Calculated properties

At the DFT (PBE) level, Ti3MoSi8 (Amm2) shows a D(E) averaged from about 0.4 eV below to about 0.4 eV above EF of 0.420 states/eV per atom.

According to SCAN, MgNi4S6 (R-3) (-0.5% [0001] uniaxial strain) has a D(E) averaged from about 0.4 eV below to about 0.4 eV above EF of 0.577 states/eV per atom.

At the vdW-DF-cx level, TiFe2Co2Ni7 (P-4m2) shows a D(E) averaged from about 0.4 eV below to about 0.4 eV above EF of 0.843 states/eV per atom, a spin polarization near the Fermi level of -37.87 % and a largest local magnetic moment (spin contribution) of 2.769 Bohr magnetons.

According to LAK, SnPb5C4Ge2 (P3m1) has a D(E) averaged from about 0.4 eV below to about 0.4 eV above EF of 0.214 states/eV per atom.

At the revPBE level, Sn3MoSe4Te4 (P3m1) shows a D(E) averaged from about 0.4 eV below to about 0.4 eV above EF of 0.485 states/eV per atom.

According to optB88-vdW, BeCu4O6 (R-3m) (remark: doubtful) has a D(E) averaged from about 0.4 eV below to about 0.4 eV above EF of 0.512 states/eV per atom and a largest local magnetic moment (spin contribution) of 0.000 Bohr magnetons.

At the vdW-DF-cx level, FeZnSSe (Cm) (+2.4% biaxial strain in (001), no Poisson relaxation) (remark: doubtful) shows a D(E) averaged from about 0.4 eV below to about 0.4 eV above EF of 0.724 states/eV per atom.

At the WC level, VSeO5 (Pnma) (with the lattice vectors of SnSeO5) (remark: doubtful) shows a D(E) averaged from about 0.4 eV below to about 0.4 eV above EF of 0.249 states/eV per atom and a spin polarization near the Fermi level of 93.85 %.

According to r2SCAN meta-GGA, Hf4Ti3N7 (C2/m) has a D(E) averaged from about 0.4 eV below to about 0.4 eV above EF of 0.368 states/eV per atom.

According to DFT (PBE), TiNbCN (Cm) (+0.75% biaxial strain in the (001) plane) has a D(E) averaged from about 0.4 eV below to about 0.4 eV above EF of 0.350 states/eV per atom.

According to r2SCAN meta-GGA, HfZrNb2O8 (Pmm2) (+1% biaxial strain in the (001) plane, other dimensions held) (remark: doubtful: the average over energy may be far from the value at the Fermi level itself, and can even change the other way) has a D(E) averaged from about 0.4 eV below to about 0.4 eV above EF of 0.484 states/eV per atom.

According to rVV10, NbW3Se8 (P-6m2) has a D(E) averaged from about 0.4 eV below to about 0.4 eV above EF of 0.258 states/eV per atom, a GH of 30.20 GPa, a Young's modulus E in the Hill approximation of 75.56 GPa, a C11 of 162.6 GPa, a C12 of 41.41 GPa and a C13 of 13.95 GPa.